r2SCAN+SOC gives selenium incorporated on the nitrogen sublattice (site 6 of 6) in HfZr<sub>4</sub>TiN<sub>6</sub> [#99] (sublattice concentration 1/24) (remark: doubtful: it includes the strain energy of another functional's geometry) a substitution energy of 4.83 eV.

DFT-HSE06 gives carbon incorporated on the sulfur sublattice in Y<sub>5</sub>SnS<sub>4</sub> [#87] (sublattice concentration 1/12) (remark: doubtful) a substitution energy of 2.93 eV.

HSE06+D3(BJ) predicts that a substitutional Sb impurity at the Se site (Sb<sub>Se</sub>) in monoclinic ReTa<sub>3</sub>S<sub>6</sub>Se<sub>2</sub> [Cm, no. 8] (substituted fraction x = 1/4) has a substitution energy of 1.92 eV.

DFT-r2SCAN gives bismuth incorporated on the titanium sublattice in anti-CdI2-type Ti<sub>2</sub>O (sublattice concentration 1/18) a substitution energy of 3.87 eV.

DFT-r2SCAN gives cobalt incorporated on the platinum sublattice in Pt<sub>3</sub>NiSe<sub>8</sub> [#166] (sublattice concentration 1/12) (remark: doubtful: it includes the strain energy of another functional's geometry) a substitution energy of 0.51 eV.

PET-OMat-S+D3(BJ) (machine-learned potential) predicts that silver incorporated on the magnesium sublattice in Ba<sub>2</sub>MgH<sub>6</sub> [#225] (sublattice concentration 1/8) has a substitution energy of 2.32 eV.

DFT-r2SCAN gives scandium incorporated on the aluminum sublattice in AlN [#136] (sublattice concentration 1/32) a substitution energy of 0.01 eV.

OFR2 predicts that Te substituting for As (6-fold site) in WAs2 [C2/m] (1 in 24) (remark: doubtful: it includes the strain energy of another functional's geometry) has a substitution energy of 1.36 eV.

r2SCAN+rVV10 predicts that Nb substituting for Te in Ag2TeSe4 [Pbam] (1 in 4) (remark: doubtful: it includes the strain energy of another functional's geometry) has a substitution energy of -2.71 eV.

PET-OMat-S (machine-learned potential) predicts that antimony incorporated on the tin sublattice in Pb<sub>8</sub>Sn<sub>2</sub>S<sub>5</sub>Se<sub>5</sub> [#2] (sublattice concentration 1/4) has a substitution energy of 0.75 eV.

DFT-r2SCAN gives bismuth incorporated on the tellurium sublattice (site 1 of 3) in MgTe [#160] (sublattice concentration 1/21) a substitution energy of 2.88 eV.

OFR2 predicts that vanadium incorporated on the tantalum sublattice (15-fold site) in Ta<sub>4</sub>Cr<sub>3</sub> [#65] (sublattice concentration 1/16) (remark: doubtful: it includes the strain energy of another functional's geometry) has a substitution energy of 0.56 eV.

optB88-vdW gives bismuth incorporated on the tantalum sublattice in beta-Ta<sub>2</sub>N (sublattice concentration 1/18) (remark: doubtful: it includes the strain energy of another functional's geometry) a substitution energy of 5.57 eV.

r2SCAN+rVV10 predicts that molybdenum incorporated on the ruthenium sublattice in Sc<sub>3</sub>Ru<sub>2</sub>Co [#12] (sublattice concentration 1/8) (remark: doubtful: it includes the strain energy of another functional's geometry) has a substitution energy of 2.28 eV.

DFT (LDA) gives carbon incorporated on the nitrogen sublattice in Zr<sub>3</sub>GaN [#63] (sublattice concentration 1/6) (remark: doubtful: it includes the strain energy of another functional's geometry) a substitution energy of 2.79 eV.

DFT-PBEsol gives oxygen incorporated on the nitrogen sublattice (next to 3 Nb and 3 Zr) in Zr<sub>2</sub>TaNb<sub>3</sub>N<sub>6</sub> [#6] (sublattice concentration 1/12) (remark: doubtful: it relaxed to a cell whose proportions differ from the given one's by over 8%) a substitution energy of -1.15 eV.

OFR2 predicts that Ni substituting for Ge (site 1 of 2) in Pd2Ge [P31m] (1 in 9) (remark: doubtful: it includes the strain energy of another functional's geometry) has a substitution energy of 2.49 eV.

PET-OMat-S (machine-learned potential) gives platinum incorporated on the nickel sublattice in IrNi [#166] (sublattice concentration 1/16) a substitution energy of 0.07 eV.

DFT-HSE06 predicts that zinc incorporated on the aluminum sublattice in In<sub>2</sub>GaAl<sub>2</sub>As<sub>5</sub> [#119] (sublattice concentration 1/6) has a substitution energy of 1.45 eV.

N12 gives gallium incorporated on the aluminum sublattice (7-fold site) in YPd<sub>4</sub>Al<sub>3</sub> [#166] (sublattice concentration 1/12) (remark: doubtful: it includes the strain energy of another functional's geometry) a substitution energy of 0.13 eV.

DFT (LDA) predicts that Ge substituting for Ga in CdGa2O4 [P-42m] (1 in 8) (remark: doubtful: it includes the strain energy of another functional's geometry) has a substitution energy of 0.95 eV.

r2SCAN+rVV10 gives germanium incorporated on the silicon sublattice in CaNi<sub>3</sub>Si<sub>2</sub> [#191] (sublattice concentration 1/12) (remark: doubtful: it includes the strain energy of another functional's geometry) a substitution energy of 0.48 eV.

DFT-r2SCAN predicts that Ti substituting for V in VWRh6 [P-6m2] (1 in 6) has a substitution energy of -1.10 eV.

DFT-HSE06 predicts that gallium incorporated on the silicon sublattice (next to 2 Ge and 2 Si) in SnGe<sub>3</sub>Si<sub>6</sub> [#119] (sublattice concentration 1/30) (remark: doubtful) has a substitution energy of 0.45 eV.